With DFT (r2SCAN), we obtain for an In atom (with a share of the trapped electrons; neighbours O at 2.14, 2.18 and 2.23 Å; nearest metal Ga at 2.65 Å; 2.83 Å from the defect) at interstitial H (charge -1; as a hydroxyl; nearest metals Zn at 2.6 Å, Zn at 2.6 Å, Zn at 2.6 Å, Ga at 2.7 Å and Zn at 2.7 Å) in amorphous In-Ga-Zn oxide (In:Ga:Zn = 1:3:6) (remark: a learned potential made the glass; metals trap two of the electrons, and in HSE06 such forms are almost never as stable as charge +1; includes a lasting rearrangement of the glass) a gain of s electrons in the atom's sphere (relative to the same atom without the defect) of 0.22.